Ba<sub>2</sub>CoB<sub>2</sub>O<sub>6</sub> in C2/m, No. 12 by r²SCAN+rVV10 (remark: not the ground state; doubtful) => effective mass of electrons 4.89 m0